| Formula | Case | Method | Remark | Core-level In 3d binding-energy shift (relative to its element's mean in the defect-free film) [eV] |
|---|---|---|---|---|
| melt-quenched amorphous InGaZnO4 (quench rate 270 K/ps) | In atom (neighbours O at 2.10, 2.11, 2.13, 2.15, 2.26 and 2.56 Å; nearest metal In at 3.08 Å), defect-free, quenched sample 1 | LAK ΔSCF on r²SCAN geometries | not checked against measurements; a learned potential made the glass | -0.25 |